Simulation summary

HSE06 run on Ti-Ag compound Ti3Ag5 (Amm2) finished: mixing energy relative to Ti and Ag in the P63/mmc structure = 106.7 meV per atom, isotropic Poisson ratio (VRH) = 0.330, longitudinal acoustic velocity (polycrystalline average) = 4.053 km/s, isotropic aggregate V_S = 2.039 km/s, elastic Debye temperature θ_D = 262.6 K